r²SCAN run on Ni7Te4 [Immm] finished: volume = 16.9 Å³/atom
r2SCAN+DMFT at 600 K with a fixed double counting, paramagnetic run on CrTi₂O₆ [Cmmm], double counting: fixed, kelvin: 600 finished: paramagnet's gap by DMFT = 0.0 eV, paramagnet's largest lasting local moment along one axis by DMFT = 2.03 μB, largest instantaneous local moment along one axis by DMFT = 2.43 μB
r²SCAN run on ZnAl₃SnP₅ [P1] finished: volume = 21.3 Å³/atom
r2SCAN+rVV10 run on CsGaSe₂ [C2/m] finished: electrons' least distance to the next band, among the states near their edge = 0.54 eV, electron mass in the lightest direction = 0.42 mₑ, electron mass in the heaviest direction = 1.74 mₑ, distance from the electrons' edge to the other spin's = 0.00 eV, electrons' distance to the next band at their edge = 0.69 eV, holes' least distance to the next band, among the states near their edge = 0.06 eV
r²SCAN run on Sc₂Nb₂Al₃ [P6/mmm] finished: magnetic moment = 0.00 μB/atom
r2SCAN+rVV10 run on (010) K₂CdTe₂ surface [Ibam] finished: ionization potential = 4.31 eV
r²SCAN run on MgSc₃ZrN₅ [Cm] finished: shear modulus = 158 GPa, Young's modulus = 377 GPa
r2SCAN+rVV10 run on Mg₂Al₂Se₅ [P3̄m1] finished: density = 3.97 g/cm³, energy above competing phases = 17 meV/atom, cohesive energy = 3.94 eV/atom
r²SCAN run on Ba₂Sr₄Al₃Sb₃O₁₈ [P3̄m1] finished: volume = 12.1 Å³/atom
r²SCAN run on MgNb₄O₈ [F4̄3m] finished: magnetic moment = 0.00 μB/atom
GGA-PBEsol run on silver aluminate [P6₃/mmc] finished: density = 6.32 g/cm³, energy above competing phases = -53 meV/atom
r²SCAN run on Ni₆Pd₅Ge₆ [Cmm2] finished: shear modulus = 50 GPa, Young's modulus = 136 GPa
r2SCAN+rVV10 run on ZrBi₂ [Pnma] finished: volume = 26.6 Å³/atom
r²SCAN run on ZnSiSb₂ [I4̄2d] finished: volume = 27.4 Å³/atom
r²SCAN run on Re₅CN₂ [P6₃/mmc] finished: volume = 11.0 Å³/atom
r²SCAN run on Co₃Ir₇ [C2/m] finished: shear modulus = 173 GPa, Young's modulus = 435 GPa
r²SCAN run on Mg₂Pt₅Ge [Pbam] finished: density = 15.15 g/cm³, energy above competing phases = -77 meV/atom, cohesive energy = 5.20 eV/atom, states at Fermi level = 0.12 per eV per atom
r2SCAN+rVV10 run on GaAsO₃ [R3̄] finished: barrier to sliding = 2.29 meV/Å², barrier to sliding, at the harder gap if there are two = 2.29 meV/Å²
r2SCAN+rVV10 run on GaAl₅Se₆ [C2/m] finished: bulk modulus = 31 GPa
r2SCAN+U run on (101̄) titanium borate surface [C2/c], on: cation finished: adsorption energy of H2O on a metal or metalloid ion = -1.27 eV, adsorption energy of NH3 on a metal or metalloid ion = -1.34 eV, adsorption energy of H2O on a metal or metalloid ion less that of NH3 = 0.08 eV
r²SCAN run on Co₂MnN₃ [R3m] finished: formation energy = -0.07 eV/atom
r²SCAN run on Zr3CCl8 [Fmmm] finished: magnetic moment = 0.00 μB/atom
r²SCAN run on (001) Na₁₄Li surface [P4₂/mnm] finished: surface energy = 0.25 J/m2
r2SCAN+rVV10 run on LiGdHg6Cd4Te4Se8 [P1] (remark: the magnetic order is undecided) finished: magnetic moment = 0.29 μB/atom